First-principles data

With hybrid DFT (HSE06), we obtain for Ga on Si's site next to interstitial C in diamond cubic Si (Fd-3m) (charge 0, spin 1/2, about C2v symmetry, nucleus: Si with 4 Si at 2.33 to 2.36 Å, 3.23 Å from the atom with the most spin, mean of 4 alike) a ∫(ρ↑ − ρ↓) dV over the atom's Voronoi cell of 0.033 electrons, a net s-electron spin within the atom's projector augmented-wave sphere of 0.004 electrons, a site-projected net spin of p character (PAW sphere) of 0.011 electrons and an integrated d spin density inside the atomic PAW sphere of 0.001 electrons.
Calculations on F on O's site next to a vacancy of N in Si2N2O (Cmc21) (charge +1, spin 1/2, about C1 symmetry, nucleus: F with 1 Si at 1.66 Å, part of the defect, 3.23 Å from the atom with the most spin) with PBEsol on HSE06 geometries (remark: this charge is never the stable one) yield a ∫(ρ↑ − ρ↓) dV over the atom's Voronoi cell of 0.019 electrons.
With PBEsol on HSE06 geometries, we obtain for interstitial O in 4H-SiC (P63mc) (4H polytype, charge +1, spin 1/2, about Cs symmetry, nucleus: Si with 1 O at 1.76 Å and 3 C at 1.83 to 1.86 Å, 2.55 Å from the atom with the most spin, mean of 2 alike) a ∫(ρ↑ − ρ↓) dV over the atom's Voronoi cell of 0.010 electrons.
Calculations on Zn substituting for Si in beta-trisilicon tetranitride (charge 0, spin 1, about Cs symmetry, nucleus: Si with 4 N at 1.72 to 1.73 Å, 4.1 Å from the atom with the most spin, mean of 2 alike) with r2SCAN on HSE06 geometries yield a ∫(ρ↑ − ρ↓) dV over the atom's Voronoi cell of -0.004 electrons.
Calculations on interstitial H next to interstitial O in zinc-blende SiGe (F-43m) (an ordered alloy, charge 0, spin 1/2, about Cs symmetry, nucleus: Si with 4 Ge at 2.40 Å, 5.98 Å from the atom with the most spin) with r2SCAN on HSE06 geometries (remark: this charge is never the stable one) yield a ∫(ρ↑ − ρ↓) dV over the atom's Voronoi cell of 0.027 electrons.
Calculations on a C interstitial defect in baddeleyite-type hafnium dioxide (charge +1, spin 1/2, about C1 symmetry, nucleus: Hf with 7 O at 2.05 to 2.34 Å and 1 C at 2.32 Å, 2.32 Å from the atom with the most spin) with hybrid DFT (HSE06) yield a ∫(ρ↑ − ρ↓) dV over the atom's Voronoi cell of -0.007 electrons, a site-projected net spin of p character (PAW sphere) of -0.001 electrons and an integrated d spin density inside the atomic PAW sphere of -0.008 electrons.
With r2SCAN on HSE06 geometries, we obtain for Ge on Si's site next to interstitial H in α-quartz SiO2 (P3221) (charge 0, spin 1/2, about C1 symmetry, nucleus: Si with 4 O at 1.60 to 1.61 Å, 3.21 Å from the atom with the most spin) (remark: this charge is never the stable one) a ∫(ρ↑ − ρ↓) dV over the atom's Voronoi cell of 0.006 electrons.